- Sn₃TeSeS₄, sheet: DFT-r2SCAN (remark: doubtful) directionally averaged hole effective mass (harmonic mean) 0.585 m_e
- cesium hydride (CsH) (Pm3̄m), +2% biaxial strain in the (111) plane: vdW-DF-C09 directionally averaged hole effective mass (harmonic mean) 0.437 m_e, elastic strain energy 1.901 meV/atom, avg. in-plane stress (+ = tension) 0.579 GPa